Calculated properties

Compound	Space group	Case	Method	Lattice thermal conductivity along c at 300 K by the Boltzmann equation in r2SCAN [W/(m K)]
CsInTeO3BrCl	P21/c, #14	temperature: 300	r2SCAN	0.32